r2SCAN predicts that F on O's site in amorphous In-Ga oxide (In:Ga = 1:1) (at an O site originally bonded to Ga at 1.82 Å, Ga at 2.01 Å, In at 2.16 Å, In at 2.20 Å) (remark: a learned potential made the glass; not checked against measurements; one site in one model) has a Fermi level, counted upwards from the conduction band minimum, at which the ion takes two electrons and parts into a neutral O vacancy and a distant ion (charge +1) of 0.62 eV.
DD-PBE0 gives a substitutional fluorine impurity (F_O) in an amorphous oxide of In and Zn in the atomic ratio 2:1 (O site, originally CN = 3 with r(O–In) = 2.05, 2.11, 2.13 Å) (remark: a learned potential made the glass; not checked against measurements; one site in one model; includes a lasting rearrangement of the glass) a Fermi level, counted upwards from the conduction band minimum, at which the ion takes two electrons and parts into a neutral O vacancy and a distant ion (charge +1) of 0.50 eV.
HSE06 predicts that substitutional F at the O site in amorphous InGaZnO4 (at the oxygen site bound to gallium at 1.85 and 1.86 Å and to zinc at 2.11 Å before defect formation) (remark: a learned potential made the glass; not checked against measurements; one site in one model) has a Fermi level, counted upwards from the conduction band minimum, at which the ion takes two electrons and parts into a neutral O vacancy and a distant ion (charge +1) of 0.51 eV.
HSE06 gives a substitutional chlorine impurity (Cl_O) in an amorphous oxide of In and Zn in the atomic ratio 1:1 (in place of an O atom that was bonded to four In atoms at 2.10, 2.14, 2.17 and 2.18 Å) (remark: a learned potential made the glass; not checked against measurements; one site in one model) a Fermi level, counted upwards from the conduction band minimum, at which the ion takes two electrons and parts into a neutral O vacancy and a distant ion (charge +1) of 0.51 eV.
HSE06 (relaxed in HSE06) predicts that a single Cl-for-O substitution in an amorphous oxide with cation composition In:Ga:Zn = 4:2:3 (fourfold-coordinated O site, originally 1.82 Å from Ga, 1.97 and 2.02 Å from two Zn, 2.26 Å from In) (remark: a learned potential made the glass; not checked against measurements; one site in one model; includes a lasting rearrangement of the glass) has a Fermi level, counted upwards from the conduction band minimum, at which the ion takes two electrons and parts into a neutral O vacancy and a distant ion (charge +1) of 0.22 eV.
HISS predicts that a single Cl-for-O substitution in an amorphous oxide with cation composition In:Ga:Zn = 1:4:1 (O site with d(O–Ga) = 1.82 Å, d(O–Zn) = 1.96 Å, d(O–In) = 2.08 Å in the defect-free cell) (remark: a learned potential made the glass; not checked against measurements; one site in one model) has a Fermi level, counted upwards from the conduction band minimum, at which the ion takes two electrons and parts into a neutral O vacancy and a distant ion (charge +1) of -0.14 eV.
HISS predicts that F on O's site in amorphous Ga2O3 (at an O site originally bonded to Ga at 1.86 Å, Ga at 1.94 Å, Ga at 2.05 Å, Ga at 2.08 Å) (remark: a learned potential made the glass; not checked against measurements; one site in one model; a lower form of another sort isn't counted) has a Fermi level, counted upwards from the conduction band minimum, at which the ion takes two electrons and parts into a neutral O vacancy and a distant ion (charge +1) of -0.77 eV.